When Hg on the Ga site (site 1 of 3) in orthorhombic Ga5AlN6 [Pmm2, orthorhombic] (1 in 20) is calculated with r2SCAN+D3(BJ)-ATM (remark: doubtful: the moment doesn't fit the electron count, so bands are partly filled on this k-mesh), the total spin magnetic moment of the cell is 0.778 Bohr magnetons and the highest spin moment of any atom is 0.169 Bohr magnetons.
We ran r²SCAN on neutral antisite La on the Ca sublattice in rhombohedral Ca2LaFeO6 [R-3, rhombohedral] (40-atom cell) (remark: not the ground state) and found that its theoretical widest DOS gap near the Fermi level EF is 1.204 eV and its theoretical energy gap between occupied and unoccupied states is 0.000 eV.